Crystal & Space group & Case & Functional & Remark & Result \\
\hline
Ba3MnSb2O6 & P-3m1 & (10-10) facet, film thickness 10.0 Å & PBEsol+DMFT & - & maximum PM-phase persistent d-shell moment 4.767 Bohr magnetons; max. instantaneous d moment 4.792 Bohr magnetons \\
CuNiO2 & C2/m & - & PBEsol & doubtful: it relaxed to a cell whose proportions differ from the given one's by over 8% & D(E) averaged from about 0.4 eV below to about 0.4 eV above E_F 0.506 states/eV per atom; spin polarization around the Fermi energy 67.68 %; highest spin magnetic moment among all atomic sites 0.742 Bohr magnetons \\
Rh3NiAl6 & P3m1 & neutral Rh monovacancy (site 2 of 3), simulation box of 30 atoms & r2SCAN & - & mean outward relaxation of the nearest neighbours around the defect 0.006 Å; maximum host-atom displacement 0.103 Å \\
NbMoCo4 & P-3m1 & - & PBEsol & without LO-TO splitting & highest Γ-point phonon frequency 398 1/cm \\
SrZn11 & I41/amd & Hg replacing Zn (site 1 of 3), site fraction 1/22 & PET-OMat-S (machine-learned potential) & - & substitutional energy 0.23 eV \\
ZrW4Mo5 & P4/mmm & (101) facet, film thickness 9.3 Å & HISS & - & electron work function 3.87 eV \\
Pb7S3Se4 & C2/m & (110) facet, film thickness 8.3 Å & HSE06 & - & electron affinity (EA) 3.49 eV \\
Rh2In2Sn & P4/mbm & (100) facet, film thickness 10.6 Å & HSE06 & - & electron work function 4.43 eV \\